reaction chd* → cyclo[CH2CHCHCHCHCH]* + H* on Ir(111) precovered with 1.9 (EtCp) per nm², 1.61 nm² cell, chd: 1,3-cyclohexadiene; harmonic transition-state theory on RPBE//rev-vdW-DF2 (remark: may be too fast, as any rise to the separated fragments isn't counted); log10 of the forward rate constant in s⁻¹ (200 °C) 7.5; log10 of the forward rate constant in s⁻¹ (300 °C) 8.4; log10 of the forward rate constant in s⁻¹ (400 °C) 9.1
bare m-HfO2(-111), band of the rock of CH3 bonded to Si (the 2nd highest in wavenumber of 3 such; one mode per cell) at the reacting site after the step SiMe2(NMe2)2 → SiMe2(NMe2)* + NMe2*, lateral cell size 1.3 nm²; r2SCAN+rVV10 (remark: not checked against measurements; the product may have lower forms); infrared intensity (per cell, field normal to the surface) 0.0 km/mol
Al(CH3CH(CH2)CH3)2(EtCp) adsorbed on Al-terminated NiAl(100); detailed balance with unit sticking on rev-vdW-DF2 (remark: this method missed its lab check on binding energies; a bond is so stretched that an adsorbate may be little more than its pieces; an adsorbate's ring lies on the surface, and has nearly left its metal; some starts fell apart, so it may be short-lived); log10 of the desorption rate constant in s⁻¹ (200 °C) -10.7; log10 of the desorption rate constant in s⁻¹ (300 °C) -5.2; log10 of the desorption rate constant in s⁻¹ (400 °C) -1.3
hexagonal HfB2 [P6/mmm, No. 191], vacancy-assisted magnesium migration, replacing hafnium, with a hafnium-site vacancy as its partner; PBEsol on r2SCAN geometries (remark: not checked against measurements; may not be converged with the cell's size); solute-vacancy binding energy (positive if they attract) -0.37 eV